Simulation summary

We ran r2SCAN+SOC on Pt6Ba2GeAs(10-10) surface (R-3m, no. 166) (7.7 Å film) and found that its density of states within about 0.2 eV of the Fermi energy is 0.359 states/eV per atom.
We ran LDA on a neutral Pd-on-Al antisite in Mg5PdAl (P4/mmm) (56-atom cell) and found that its density of states within about 0.4 eV of the Fermi energy is 0.368 states/eV per atom.
When the (001) surface of ScPtGe (Pnma) (7.4 Å film) is calculated with HSE06, the density of states within about 0.2 eV of the Fermi energy is 0.361 states/eV per atom.
When a Si-on-In substitution (site 5 of 5) in GaIn7S8 (Pm, no. 6) (7.14% Si) is calculated with r2SCAN, the a is 4.657 Å, the b lattice parameter is 7.762 Å, the lattice parameter c is 10.59 Å, the avg. dopant–NN distance (4 neighbors) is 2.379 Å and the relative change in volume per atom is -2.313 %.
When neutral W on the Ta site (6-fold site) in WTaS3Te (P1, no. 1) (24-atom cell, from the pure elements) is calculated with LDA (remark: doubtful: it includes the strain energy of another functional's geometry), the formation energy is 0.82 eV.
We ran HISS on neutral Co on the Pt site (site 4 of 4) in Ni3Pt4CoSi8 (Pm, no. 6) (32-atom cell) and found that its density of states within about 0.4 eV of the Fermi energy is 0.180 states/eV per atom.
When CoLaSr(100) surface (Cmcm, no. 63) (3.9 Å film) is calculated with r2SCAN (remark: doubtful: a label or description may not fit the structure that was computed), the E_vac − EF is 2.71 eV.
When a thin film exposing the (001) face of RuNb2 (about 10 Å thick, with V for the outermost Nb) is calculated with MS0, the E_vac − EF is 3.86 eV.
When a neutral P vacancy (site 1 of 2) in Al3N2P (Cm, no. 8) (36-atom cell) is calculated with r2SCAN, the total magnetic moment per cell is 1 μ_B and the maximum site-projected spin moment is 0.064 μ_B.
We ran mBEEF on the (110) surface of TaCuZn2 (P4mm) (7.9 Å film) and found that its E_vac − EF is 4.44 eV.
We ran r2SCAN on TaLiO2(11-20) surface (P63/mmc, no. 194) (7.2 Å film) and found that its E_surf is 2.44 J/m2.
We ran r2SCAN on a thin film exposing the (11-20) face of CuScO2 (about 10 Å thick) and found that its computed VBM–CBM gap is 2.60 eV.
When Mo substituting for Ga in Ga2S2Te (I41md) (1 in 16) is calculated with AK13 (remark: doubtful: the run may have ended in a false, metastable or unconverged electronic or spin state), the computed max. energy gap near EF is 0.694 eV and the computed E_LUMO − E_HOMO is 0.694 eV.
We ran PBEsol on CoCr3(001) surface (Cmcm, no. 63) (6.0 Å film) (remark: doubtful) and found that its E_vac − EF is 4.97 eV.
We ran r2SCAN+D3(BJ) on TiTeSe2 (Pm, no. 6) and found that its E_f is -0.83 eV per atom.
We ran PBEsol on a Ru-on-Ta substitution (6-fold site) in AlTa4C3 MAX phase (3.12% Ru) and found that its density of states within about 0.4 eV of the Fermi energy is 0.328 states/eV per atom.
When Au2Pt7(10-10) surface (P-31m, no. 162) (8.4 Å film) is calculated with PBEsol, the density of states within about 0.2 eV of the Fermi energy is 1.590 states/eV per atom.
When Sn substituting for Rh in Nb3Rh (Pm-3n) (1 in 8) is calculated with r2SCAN, the substitutional energy is 0.76 eV.
We ran r2SCAN on a neutral Si vacancy (site 1 of 2) in CsSiTe3 (Cc, no. 9) (40-atom cell, from the pure elements) and found that its formation energy is 1.35 eV.
When a thin film exposing the (101) face of Ag2RhMg3 (about 9 Å thick (on the ordered crystal's own axes), with Zn for the outermost Ag) is calculated with PBEsol, the E_vac − EF is 3.72 eV.
When Ni substituting for Co (site 1 of 7) in Co7Ag5Cu2 (P3m1) (14.3% Ni) is calculated with vdW-DF2, the density of states within about 0.4 eV of the Fermi energy is 0.777 states/eV per atom, the near-EF spin polarization is -60.80 %, the total magnetic moment per cell is 10.81 μ_B and the maximum site-projected spin moment is 1.736 μ_B.
When CuBa(11-20) surface (R-3m, no. 166) (8.7 Å film) is calculated with HSE06 (remark: doubtful: it includes the strain energy of another functional's geometry), the E_surf is 0.48 J/m2.
We ran r2SCAN on an Os-on-Ir substitution in IrMoO6 (P4/mnc, no. 128) (1 in 4) (remark: doubtful) and found that its substitutional energy is -2.63 eV.
When the (001) surface of V2Pd5 (C2/c) (10.4 Å film) is calculated with MEAM (force field), the E_surf is 2.28 J/m2.
When SC16 gallium(III) arsenide (Pa-3, no. 205) is calculated with r2SCAN, the a is 6.964 Å.
We ran r2SCAN+SOC on the (110) surface of IrRh3 (Pmmm) (6.6 Å film) and found that its E_surf is 2.31 J/m2.
When NbZr3Hf(010) surface (P-1, no. 2) (21.0 Å film) is calculated with HSE06, the computed VBM–CBM gap is 0.00 eV.
When GaAlLa2O6 (P21/c, no. 14) is calculated with HISS (remark: doubtful), the hole conductivity effective mass (directional harmonic mean) is 1.425 m_e.
When V3Ni2 (Fmmm) is calculated with PET-OMat-S (machine-learned potential), the volume per atom is 12.2 Å³ per atom.
When a thin film exposing the (0001) face of Bi2Ti6N (about 14 Å thick (on the ordered crystal's own axes), with As for the outermost Bi) is calculated with BEEF-vdW, the net magnetization is 0.27 μ_B/atom.
We ran rev-vdW-DF2 on a Si-on-N substitution in In4NAs3 (P-4m2, no. 115) (1 in 4) (remark: doubtful: it includes the strain energy of another functional's geometry) and found that its substitutional energy is -0.03 eV.
When a neutral C interstitial in Nb8Rh (I4/mmm) (27-atom cell) is calculated with HSE12s, the density of states within about 0.4 eV of the Fermi energy is 0.695 states/eV per atom.